triclinic Cl3 I1 N1 V1 [P-1, #2] by r2SCAN+U+rVV10 → rms displacement along one axis at 298 K (V) 0.128 Å, rms displacement along one axis at 298 K (N) 0.146 Å, rms displacement along one axis at 298 K (I) 0.159 Å, rms displacement along one axis at 298 K (Cl) 0.148 Å
WO2F2 [Cmcm], at 300 K by r2SCAN+rVV10 → frequency below which heat is carried (50%) 97 cm-1, frequency below which heat is carried (90%) 366 cm-1
tetragonal Ba4 Sb4 Sn1 [P4₂/nmc, #137] by r2SCAN+rVV10 → rms displacement along one axis at 0 K (Ba) 0.044 Å, rms displacement along one axis at 0 K (Sn) 0.039 Å, rms displacement along one axis at 0 K (Sb) 0.044 Å
orthorhombic C1 N2 O1 Sn2 [Pccn, #56] by r2SCAN meta-GGA → mean on site force constant (Sn) 147 N/m, mean on site force constant (C) 862 N/m, mean on site force constant (O) 164 N/m, mean on site force constant (N) 484 N/m
LaSnSbO6 [P312] by r2SCAN meta-GGA → mean on site force constant (La) 147 N/m, mean on site force constant (Sn) 446 N/m, mean on site force constant (Sb) 594 N/m, mean on site force constant (O) 211 N/m
orthorhombic In2 S4 Sr1 [Fddd, #70] by HSE06 hybrid DFT → electronic permittivity 5.01, refractive index 2.24, birefringence 0.253, reflectance below the gap 0.146, electronic polarisability 24.6 Å³ per formula unit
monoclinic F4 V1 [P2₁/c, #14] by r2SCAN+U+rVV10 → mean on site force constant (V) 531 N/m, mean on site force constant (F) 168 N/m
La3YO6 [Ia-3] by r2SCAN meta-GGA → electronic permittivity 3.96, ionic permittivity 12.4, refractive index 1.99, birefringence 0.000, reflectance below the gap 0.110, electronic polarisability 20.8 Å³ per formula unit